amorphous indium gallium zinc oxide with an atomic ratio of In:Ga:Zn = 3:1:2, O atom (bonded to 2 In, 1 Ga and 1 Zn; 2.98 Å from the defect) at interstitial H (charge +1; as a hydroxyl; nearest metals In at 2.6 Å, In at 2.7 Å, Ga at 2.9 Å, In at 3.0 Å and Ga at 3.1 Å) by LAK on r²SCAN geometries (remark: such values missed their lab check; a learned potential made the glass) => ¹⁷O NMR quadrupolar coupling parameter C_Q -2.53 MHz
InGaZnO4 (amorphous, low density, 4.75 g/cm³), O atom (bonded to 1 In, 1 Ga and 1 Zn; 3.76 Å from the defect) at an O vacancy holding one H (charge -1; as H on metal; the missing O was bonded to 3 In; nearest metals In at 2.0 Å, In at 2.6 Å, In at 2.9 Å, Zn at 3.1 Å and In at 3.6 Å) by HSE06 on r²SCAN geometries (remark: such values missed their lab check; a learned potential made the glass; metals trap two of the electrons, and in HSE06 such forms are almost never as stable as charge +1) => ¹⁷O NMR quadrupolar coupling parameter C_Q 5.23 MHz